Computed values

rev-vdW-DF2 gives bond scission in SiH₃N(CH₃)₂* to give N(CH₃)₂* and SiH₃* on Si-terminated NbSi₂(10-12) with a pre-existing F adlayer of 16.3 atoms per nm² (supercell area of 1.53 nm²) (remark: the layer has a lower arrangement that the search missed; a structure isn't fully relaxed; the surface itself rearranges; the layer rearranges into a higher form than its reference, and a lower one may exist; may include a further rebuilding of the surface; the barrier may be too low, as DFT didn't follow the whole path) a length of the breaking N-Si bond in the transition state of 2.59 Å, a magnitude of the imaginary vibrational wavenumber at the saddle point, slab kept rigid of 90 1/cm, a Bader charge on the adsorbate in the transition state (net) of 0.43 e and a change in forward activation energy on including zero-point energy of -0.10 eV.
ωB97M-V/SMD//B3LYP-D4 gives the aqueous cleavage of the Si-Si bond of SiH2(SiH3)-SiH3 (a cluster model of silicon) by OH⁻ (2 further explicit waters, etchant at 1 mol/L, associative path) (remark: this method missed its lab check) a largest free energy barrier at 25 °C measured from the reactants or any preceding minimum of 38.4 kJ/mol, a log10 of the reaction rate per bond in 1/s from the Eyring equation at 25 °C with 1 M etchant of 6.1 and an Eyring log(k2/M⁻¹ s⁻¹) per bond at 25 °C and infinite dilution of 6.1.
PBEsol on r2SCAN geometries predicts that an extra Ag atom in amorphous Ta2O5 (charge +1, Fermi level at mid-gap, mean over cells' lowest sites) (remark: not checked against measurements; a learned potential made the glass; the glass settled further in some cells) has an insertion energy relative to bulk Ag of 0.56 eV and a dissolution energy with respect to a free Ag atom of -2.52 eV.
ωB97X-D3(BJ) gives the reactant complex of the gas-phase ligand exchange HfH2Cl2 + BH3 → HfH3Cl + BH2Cl (singlet) a S − S(separated reactants) at 298 K and 1 bar of -144.3 J/(mol K), a Hf–B bond length (additional bond between the reactants) of 2.28 Å, a Hf–B Mayer BO (additional inter-reactant bond) of 0.56, a Hf–H bond length (additional bond between the reactants) of 2.11 Å, a Hf–H Mayer BO (additional inter-reactant bond) of 0.30 and a H–B bond length (additional bond between the reactants) of 1.25 Å.
transition-state theory on RPBE//r2SCAN+rVV10 predicts that the etch step NF3(g) → 2 F (each on 1 Ti) + NF (on 1 O), with the surface's Ti-O and Ti-O parted (NF3 breaking its N-F bond) on pristine anatase TiO₂(001) (1.28 nm² supercell) (remark: not checked against measurements; the surface is metastable, as it has a lower form) has a lg(r/s⁻¹) per free surface site at 25 °C, starting from the gas at a pressure of 1 Torr of -9.3, a lg(r/s⁻¹) per free surface site at 250 °C, starting from the gas at a pressure of 1 Torr of -4.8 and a lg(r/s⁻¹) per free surface site at 600 °C, starting from the gas at a pressure of 1 Torr of -2.2.
RPBE ΔSCF on r2SCAN+rVV10 geometries predicts that a C atom (in C4H11NSi; bonded to 2 H, N and C) of reacted SiH3(NEt2) (split into C4H11NSi (on Mo) and 2 × H (on Mo)) on pristine Mo(110) (0.89 nm⁻² coverage) (remark: its lab check passed, but had no case like this; other products may be lower) has a binding energy of the C 1s photoemission line (zero at the Fermi level, calibrated using one measured line) of 285.83 eV.
harmonic transition-state theory on optB88-vdW//rev-vdW-DF2 predicts that the reaction Ru(Me-amd)2(CO)2* → Ru(Me-amd)2(CO)* + CO* on Ru(10-15) precovered with 10.6 B per nm² (1.69 nm² cell, Me-amd: N,N'-dimethylacetamidinate) (remark: the same calculation in rev-vdW-DF2 missed its lab check on clean surfaces' barriers; the barrier may be far too high, as the path may not begin at the reactant's lowest pose; the saddle has no imaginary mode on a rigid slab; the surface itself rearranges; the search may have missed a lower arrangement of the layer; may be too fast, as any rise to the separated fragments isn't counted) has a log10 of the probability of reaction per surface impingement from the gas at 300 °C of 0.0.
r2SCAN+rVV10 on rescaled r2SCAN geometries predicts that interstitial P in IrO2 (space group P42/mnm) (under 1 bar of P2, if no compound forms) (remark: not checked against measurements) has a log10 of the phosphorus solubility (atoms per host atom) at 100 °C of -14.6, a log10 of the phosphorus solubility (atoms per host atom) at 400 °C of -10.4 and a log10 of the phosphorus solubility (atoms per host atom) at 800 °C of -8.5.
HISS predicts that C on O's site next to interstitial H in alpha-Al2O3 (space group R-3c) (net spin 0 μB at charge +3 and 1 μB at charge +2, in a metastable form at charge +2) (remark: it has rearranged away from the named sites; one charge is never the lowest (negative U); this method missed its lab check) has a (3+/2+) CTL above the VBM of 3.44 eV and a (3+/2+) CTL below the CBM of 6.01 eV.
rev-vdW-DF2 on r2SCAN+rVV10 geometries predicts that the reaction Si-N + HBr → Si-Br + H-N of one molecule with one Si-N bond in a-SiBCN (8 at.% H, Si₂₈B₂₄N₅₄C₈H₁₀ supercell) (at one 1.77 Å bond picked for a low transition state and for a low product, with the attacked Si bonded to 3 N and 1 C, and the leaving N to 1 H, 1 B and 1 Si at angles of 108° and 146° to the bond) (remark: the same calculation in r2SCAN+rVV10 missed its lab check on reaction energies; the glass is a bond-switching model; other bonds change too; this glass's gap and easiest reactions may be those of defects; the molecule splits at another bond first) has an E(product) − E(empty glass) − E(free molecule) of -1.19 eV.
r2SCAN with semicore states gives a Ga atom (bonded to 5 O at 1.89 to 2.02 Å) (the lower in coupling of 2 such) in amorphous Ga₂O₃ (a-Ga₂O₃) (pristine structure from quench run 5) (remark: such values missed their lab check; a learned potential made the glass) a ⁷¹Ga quadrupolar coupling constant C_Q of -8.6 MHz.
rev-vdW-DF2 gives the reaction SiH3N(CH3)2* → N(CH3)2* + SiH3* on Si-terminated TaSi2(10-12) precovered with 6.5 I per nm² (1.53 nm² cell) (remark: this method missed its lab check on clean surfaces' barriers; the surface itself rearranges; the layer rearranges into a higher form than its reference, and a lower one may exist; the search may have missed a lower arrangement of the layer) a transition-state energy referenced to the vapour-phase reactant of 2.42 eV.
ωB97M-V/SMD//B3LYP-D4 gives acid hydrolysis of the B-O bond in B(OH)₂-OSi(OH)₃ (a borosilicate glass cluster model) with H₃O⁺ in aqueous solution (associative attack at 1 molar etchant, with 2 more water molecules included explicitly) (remark: this method missed its lab check; in ωB97M-V/SMD it lies below a neighboring minimum, so is no barrier from that side; a structure keeps a stray imaginary mode; probably too high, as the hydronium must stay beside the bond) a Gibbs energy ΔG of transition state 2 (transfer of hydrogen) relative to the infinitely separated reactants at 25 °C of 60.6 kJ/mol.
rev-vdW-DF2//r2SCAN+rVV10 gives the reaction Si2H6(g) → Si2H5* + H* (dissociative adsorption) at neighbouring atoms of two dimers in one row (bare Ge and bare Ge) on unpassivated, adsorbate-free Ge(001) surface, 2×1 (2.56 nm² supercell) (remark: r2SCAN+rVV10 missed its lab check on barriers) an activation energy from the adsorbed state of 0.56 eV, a ΔETS with reactants at infinite separation as reference of 0.09 eV, a reverse barrier of 1.20 eV and a ΔE‡_overall, largest rise from any state to a subsequent one of 0.56 eV.
DFT-r2SCAN predicts that a Zn atom (bonded to 3 O; to 5 O without the defect; 1.95 Å from the defect) at an O vacancy holding one H (charge -1; as H on metal; the missing O was bonded to 1 In, 1 Ga and 2 Zn; nearest metals Ga at 1.7 Å, Zn at 1.9 Å, Zn at 1.9 Å, In at 2.6 Å and Ga at 3.2 Å) in amorphous In-Ga-Zn-O (In:Ga:Zn = 4:2:3) (remark: such values missed their lab check; a learned potential made the glass; metals trap two of the electrons, and in HSE06 such forms are almost never as stable as charge +1) has a ⁶⁷Zn NMR quadrupolar coupling parameter C_Q of 16.3 MHz and an EFG asymmetry parameter η of 0.27.
RPBE predicts that a Si dangling bond backed by three C near the nitrided SiO₂/4H-SiC interface on the polar faces (0.7 Å into the 4H-SiC from interface 1, the Si face, (0001), of 4H-SiC against nitrided SiO2, total charge 0, reaction: Si-F + H2O → Si-OH + HF) (remark: one path at one site in one model; an end point may not be fully relaxed; the path dips below its start; not checked against measurements) has a forward activation energy of 1.24 eV and an EFS − EIS of -0.54 eV.